First-principles data

DFT (r2SCAN) predicts that grain-boundary Al in fcc Cu (Σ17 symmetric tilt, (410) plane, [001] axis) (solute on the Cu site 2.7 Å away from the interface plane, boundary area of 0.79 nm² per solute atom) (remark: this method missed its lab check) has a segregation energy from substitutional solution in bulk copper (negative when the solute is bound) of 0.01 eV.